First-principles data

CuPt4CoW2 (P4/mmm) was studied in EAM (force field), where its volume equals 14.6 Å3/atom. Cu2Ni3 (R-3m) was studied in PBEsol+DMFT, where its highest long-lived on-site d-electron moment in the paramagnetic (PM) phase equals 0.322 μB, its instantaneous d-shell moment (maximum over sites) equals 1.033 μB and its mass enhancement factor equals 2.168.